Compound  Functional  Remark  BDE at 0 K [eV]
gas-phase dissociation GeH3(NHMe) → GeH2(NHMe) + H  PBE0-D3(BJ)//ωB97X-D3(BJ)  not checked against measurements  3.24